compound	case	method	result
the second transition state in the aqueous cleavage of the Si-Cl bond of Si(OH)3-Cl by water	3 further explicit waters, in pure water, associative path; at this point: Si-Cl breaks	ωB97M-V/SMD//B3LYP-D4	Si-Cl Wiberg bond order (bond to the leaving group) 0.31; net atomic charge of the silicon centre from intrinsic atomic orbitals 1.86 e; IAO-derived partial atomic charge on the Cl being displaced -0.72 e
second transition state in the aqueous cleavage of the Si-Cl bond of SiCl3-Cl by water (helped by HF)	3 further explicit waters, etchant at 1 mol/L, associative path; at this point: Si-O forms	ωB97M-V/SMD//B3LYP-D4	Si-Cl Wiberg bond order (bond to the leaving group) 0.73; net atomic charge of the silicon centre from intrinsic atomic orbitals 1.30 e; IAO-derived partial atomic charge on the Cl being displaced -0.43 e; Wiberg bond index of the forming Si–O bond 0.05
second transition state in the aqueous cleavage of the Si-Cl bond of SiH2(SiH3)-Cl (a cluster model of silicon after a halogen's etch) by water (helped by HF)	3 further explicit waters, etchant at 1 mol/L, associative path; at this point: Si-Cl breaks and H transfer	ωB97M-V/SMD//B3LYP-D4	Si-Cl Wiberg bond order (bond to the leaving group) 0.29; net atomic charge of the silicon centre from intrinsic atomic orbitals 0.75 e; IAO-derived partial atomic charge on the Cl being displaced -0.67 e
transition state in the aqueous cleavage of the Si-Cl bond of SiH(SiH3)2-Cl (a cluster model of silicon after a halogen's etch) by acid hydrolysis with H3O⁺	3 further explicit waters, etchant at 1 mol/L, direct path with no adduct; at this point: Si-O forms and Si-Cl breaks	ωB97M-V/SMD//B3LYP-D4	Si-Cl Wiberg bond order (bond to the leaving group) 0.18; net atomic charge of the silicon centre from intrinsic atomic orbitals 0.52 e; IAO-derived partial atomic charge on the Cl being displaced -0.69 e; Wiberg bond index of the forming Si–O bond 0.45
the transition state in the aqueous cleavage of the Si-Cl bond of Si(SiH3)3-Cl (a cluster model of silicon after a halogen's etch) by OH⁻	3 further explicit waters, etchant at 1 mol/L, direct path with no adduct; at this point: Si-O forms, Si-Cl breaks and 2 H transfers	ωB97M-V/SMD//B3LYP-D4	Si-Cl Wiberg bond order (bond to the leaving group) 0.72; net atomic charge of the silicon centre from intrinsic atomic orbitals 0.24 e; IAO-derived partial atomic charge on the Cl being displaced -0.44 e; Wiberg bond index of the forming Si–O bond 0.09
intermediate in the aqueous cleavage of the Si-Cl bond of Si(SiH3)3-Cl (a cluster model of silicon after a halogen's etch) by acid hydrolysis with H3O⁺	3 further explicit waters, etchant at 1 mol/L, associative path; at this point: adduct	ωB97M-V/SMD//B3LYP-D4	Si-Cl Wiberg bond order (bond to the leaving group) 0.47; net atomic charge of the silicon centre from intrinsic atomic orbitals 0.29 e; IAO-derived partial atomic charge on the Cl being displaced -0.58 e; new-bond Si–O Wiberg index 0.31
intermediate in the aqueous cleavage of the Si-Cl bond of SiCl(OH)2-Cl by water (helped by HF)	3 further explicit waters, etchant at 1 mol/L, associative path; at this point: adduct	ωB97M-V/SMD//B3LYP-D4	Si-Cl Wiberg bond order (bond to the leaving group) 0.58; net atomic charge of the silicon centre from intrinsic atomic orbitals 1.62 e; IAO-derived partial atomic charge on the Cl being displaced -0.55 e